WOCl4* + B* → WOCl3* + BCl* step on the (110) surface of W by RPBE//rev-vdW-DF2 (remark: the barrier may be far too high, as the path may not begin at the reactant's lowest pose) → reaction barrier referenced to the separately adsorbed reactants 0.67 eV
the reaction Ru(EtCp)2* + O* → Ru(cyclo[C(CHCH3)CHCHCHCH])(EtCp)* + OH* on Ru(10-11) by rev-vdW-DF2 (remark: this method missed its lab check; a lower path, on which other bonds change too, may exist; the barrier may be too low, as DFT didn't follow the whole path) → reaction barrier referenced to the separately adsorbed reactants 1.57 eV
Al(N(CH3)2)2* + IrCl(CO)3* → Al(N(CH3)2)2Cl* + Ir(CO)3* on the Al/Ir-terminated IrAl(110) surface by rev-vdW-DF2 (remark: this method missed its lab check; a lower path, on which other bonds change too, may exist; only an estimate, as no saddle converged) → reaction barrier referenced to the separately adsorbed reactants 0.50 eV
the reaction acac* + NH3* → Hacac* + NH2* on Pt(111), Hacac: acetylacetone (enol), acac: acetylacetonate by rev-vdW-DF2 (remark: this method missed its lab check; the barrier may be too low, as DFT didn't follow the whole path) → reaction barrier referenced to the separately adsorbed reactants 1.00 eV
the reaction Ni(tmeda)Cl2* + SiI3* → Ni(tmeda)Cl* + SiClI3* on Si-terminated NiSi2(111), tmeda: tetramethylethylenediamine by r²SCAN+rVV10//rev-vdW-DF2 (remark: the same calculation in rev-vdW-DF2 missed its lab check; the path may rise further; only an estimate, as no saddle converged) → reaction barrier referenced to the separately adsorbed reactants 1.00 eV
reaction H2* + Cl* → HCl* + H* on Si-terminated hexagonal MoSi2(10-11) by RPBE//rev-vdW-DF2 (remark: the surface itself rearranges) → reaction barrier referenced to the separately adsorbed reactants 1.31 eV
step NH3* + F* → NH2* + HF* on Mo(321) with a preadsorbed F coverage of 7.2 nm⁻², 1.11 nm² surface supercell by optB88-vdW//rev-vdW-DF2 (remark: the same calculation in rev-vdW-DF2 missed its lab check on clean surfaces' barriers) → reaction barrier referenced to the separately adsorbed reactants 1.44 eV, ΔE_TS relative to the clean surface (gas-phase reference for both) 0.64 eV
the reaction CHNC(CH3)NC* + O* → CNC(CH3)NC* + OH* on Co(0001) by r²SCAN+rVV10//rev-vdW-DF2 (remark: the same calculation in rev-vdW-DF2 missed its lab check; its magnetic state may differ from rev-vdW-DF2's) → reaction barrier referenced to the separately adsorbed reactants 1.28 eV
the reaction CH3NC(CH3)NC* + O* → CH2NC(CH3)NC* + OH* on Ni(111) by r²SCAN+rVV10//rev-vdW-DF2 (remark: the same calculation in rev-vdW-DF2 missed its lab check) → reaction barrier referenced to the separately adsorbed reactants 1.11 eV
conversion of adsorbed Al(CH3)2Cl and adsorbed TiI4 into adsorbed Al(CH3)2ClI and adsorbed TiI3 on Al-terminated Al3Ti(110) by RPBE//rev-vdW-DF2 (remark: an adsorbate has partly split; close to its periodic image, so may depend on the cell's size; only an estimate, as no saddle converged) → reaction barrier referenced to the separately adsorbed reactants 0.36 eV
CCHCHCHCCH2CH2CHO* + O* → CCHCHCHCCH2CH2CO* + OH* step on the (111) surface of Rh by rev-vdW-DF2 (remark: this method missed its lab check) → reaction barrier referenced to the separately adsorbed reactants 0.95 eV
the reaction cyclo[C(C)CHCHCHCH]* + O* → cyclo[C(C)CCHCHCH]* + OH* on Ir(111) by rev-vdW-DF2 (remark: this method missed its lab check) → reaction barrier referenced to the separately adsorbed reactants 1.67 eV
elementary step MoNCl* + H* → MoN* + HCl* on β-Mo2N(001) with mixed Mo/N termination by optB88-vdW//rev-vdW-DF2 (remark: the same calculation in rev-vdW-DF2 missed its lab check; probably too high; only an estimate, as no saddle converged) → reaction barrier referenced to the separately adsorbed reactants 4.14 eV
reaction of adsorbed PtCl2(CO)2 with adsorbed SiH3 to give adsorbed PtCl(CO)2 and SiH3Cl on silicon-terminated PtSi(011) (lattice constants b < a < c) by RPBE//rev-vdW-DF2 (remark: a pose with a barely broken bond is lower; the barrier may be far too high, as the path may not begin at the reactant's lowest pose; further bonds break past the saddle; the top lies below the separated reactants or products) → reaction barrier referenced to the separately adsorbed reactants -0.08 eV
reaction Ta(N(CH3)2)2* + H* → Ta(N(CH3)2)* + HN(CH3)2* on Si-terminated TaSi2(10-12) by optB88-vdW//rev-vdW-DF2 (remark: the same calculation in rev-vdW-DF2 missed its lab check) → reaction barrier referenced to the separately adsorbed reactants 1.25 eV
reaction H2* + O* → OH* + H* on Si-terminated tetragonal WSi2(112) by r²SCAN+rVV10//rev-vdW-DF2 (remark: the same calculation in rev-vdW-DF2 missed its lab check; the surface itself rearranges) → reaction barrier referenced to the separately adsorbed reactants 0.71 eV
surface reaction Sc(CH3)Br2(ads) + H(ads) → ScBr2(ads) + CH4(ads) on Al/Sc-terminated Al3Sc(111) by optB88-vdW//rev-vdW-DF2 (remark: the same calculation in rev-vdW-DF2 missed its lab check; the saddle is only one stage's, and another may be higher; DFT didn't follow the whole path) → reaction barrier referenced to the separately adsorbed reactants 0.87 eV
reaction Ru(Me-amd)2* + H* → Ru(Me-amd)* + HMe-amd* on Al-terminated RuAl(100), HMe-amd: N,N'-dimethylacetamidine, Me-amd: N,N'-dimethylacetamidinate by r²SCAN+rVV10//rev-vdW-DF2 (remark: the same calculation in rev-vdW-DF2 missed its lab check; only an estimate, as no saddle converged) → reaction barrier referenced to the separately adsorbed reactants 2.06 eV
the reaction CHC* + O* → C2* + OH* on Cu(111) by r²SCAN+rVV10//rev-vdW-DF2 (remark: the same calculation in rev-vdW-DF2 missed its lab check) → reaction barrier referenced to the separately adsorbed reactants 0.98 eV
surface reaction Ni(TMEDA)Cl2(ads) + AlCl3(ads) → Ni(TMEDA)Cl(ads) + AlCl4(ads) on NiAl(110) with Al/Ni termination, tmeda: tetramethylethylenediamine by RPBE//rev-vdW-DF2 (remark: the path may rise further; a lower minimum lies just before the saddle; only an estimate, as no saddle converged; further bonds break past the saddle) → reaction barrier referenced to the separately adsorbed reactants 0.82 eV
Rh(PF3)2 + AlH3Cl → RhH(PF3)2 + AlH2Cl reaction with all species adsorbed on Al/Rh-terminated RhAl(110) by RPBE//rev-vdW-DF2 (remark: only an estimate, as no saddle converged) → reaction barrier referenced to the separately adsorbed reactants 2.09 eV
surface step TaF* + H* → Ta* + HF* over Al-terminated Al3Ta(110) by RPBE//rev-vdW-DF2 (remark: the saddle is only one stage's, and another may be higher; DFT didn't follow the whole path) → reaction barrier referenced to the separately adsorbed reactants 2.01 eV